DFT results

tetragonal SrTiSb (I4/mmm) | MACE-MPA-0 (machine-learned potential) | wavenumber of the lowest-lying optical phonon at the Brillouin zone centre (negative if imaginary) 72.64 cm^-1
monoclinic Li2AlGaI8 (C2) | r2SCAN meta-GGA | formation energy from the elements -1.10 eV per atom
trigonal TiMo3S6Te2 (P3m1), on the lattice of ZrMo3S6Te2 | r2SCAN+D3(BJ) (remark: without LO-TO splitting) | top zone-centre optical mode 435 cm^-1
monoclinic BaCF (C2/m) | r2SCAN meta-GGA | static ε_r 8.4